First-principles data

ordered MoSe0.5Te1.5 in P3m1 by r2SCAN+rVV10 (remark: doubtful: it includes the strain energy of another functional's geometry) -> enthalpy of formation -0.38 eV atom⁻¹
ordered GaSe0.25S0.75, free-standing 2D crystal, uniaxially strained in-plane by -1.6%, normal to a shortest lattice vector by r²SCAN -> strain energy Es 2.115 meV atom⁻¹, 2D uniaxial stress σ (positive in tension) -1.379 N/m
BiFeO3 in Pm-3m by DFT-LDA (remark: doubtful: it includes the strain energy of another functional's geometry) -> enthalpy of formation -1.36 eV atom⁻¹
GaO8P2Sc in P-4, +2% biaxial strain in (001), no Poisson relaxation by r²SCAN (remark: doubtful) -> harmonic average of the effective mass of holes over crystal directions 4.795 m₀
Na2CaOF2 in P4/mmm, +1% uniaxial strain along [001] by GW (G0W0@PBE) -> calculated minimum direct energy gap 4.517 eV
half-Heusler BiLuNi by r²SCAN (remark: without LO-TO splitting) -> highest-frequency Γ mode without LO–TO splitting 178 cm⁻¹
alpha-PbO2-type zinc(II) fluoride by CHGNet 0.3.0 (machine-learned potential) -> bulk modulus B 93 GPa; vs expt.: ZnF2 (P42/mnm): bulk modulus = 105.2 GPa (adiabatic)
MoSeTe in R3m, ε_biax = +1% in the (0001) plane by GW (G0W0@PBE) -> calculated electronic band gap 0.76 eV